IGZO in No. 10, N–Sn defect pair (NO–SnIn), with its cations ordered, on the In site with 6 O neighbours at a mean 2.19 Å and the O site with 1 Ga + 3 In neighbours at a mean 2.15 Å, net spin 1 μB at charge +3 and 2 μB at charge +2, in a metastable form at charge +2 | HISS (remark: it has rearranged away from the named sites; one charge is never the lowest (negative U); the pair isn't bound at some charges; from an extrapolated curve; such values missed their lab check) | relaxation energy (charge +2, from the geometry of charge +3): 1.31 eV
monoclinic zirconium dioxide in No. 14, Ga–Hf defect pair (GaZr–HfZr), charge 0, spin 1/2, about C1 symmetry, nucleus: Hf with 7 O at 2.04 to 2.27 Å, part of the defect, 5.76 Å from the atom with the most spin | PBEsol on HSE06 geometries (remark: a lower, rearranged state exists) | net spin on the atom (in its Voronoi cell): 0.000 electrons
wurtzite AlN in P63mc, Cd on Al's site, charge +1, spin 1, about C1 symmetry, nucleus: Al with 4 N at 1.88 to 1.89 Å, 3.81 Å from the atom with the most spin | DFT-HSE06 (remark: rough, as it's sensitive to the k-mesh; the isotropic part lacks core polarization) | principal ²⁷Al hyperfine value (smallest in size): -8.12 MHz | principal ²⁷Al hyperfine value (middle in size): -10.3 MHz | principal ²⁷Al hyperfine value (largest in size): -10.5 MHz
dissociation of adsorbed N2H4 into 2 adsorbed NH2 on Mo(321) at a Cl precoverage of 7.2 nm⁻², 1.11 nm² cell | optB88-vdW//rev-vdW-DF2 (remark: the same calculation in rev-vdW-DF2 missed its lab check on clean surfaces' barriers; any barrier to entering the layer is left out) | energy of the transition state relative to the gas-phase reactant: -1.26 eV